| Formula | Space group | System | Functional | Remark | E_vac − E_CBM [eV] |
|---|---|---|---|---|---|
| Na₄InBr₅(001) | I4/m, no. 87 | t_film = 12.2 Å | r2SCAN meta-GGA | - | 1.5 |
| Rb2PdO2 | Immm | (010) surface, 9.2 Å film | r2SCAN meta-GGA | - | 2.3 |
| Mo4S5Se2Te | Pm | sheet, 2 layers | DFT-LDA | doubtful | 3.8 |
| dithallium tritelluride (Tl₂Te₃) | C2/c, no. 15 | (010) surface plane, t_film = 12.9 Å | r2SCAN meta-GGA | - | 3.9 |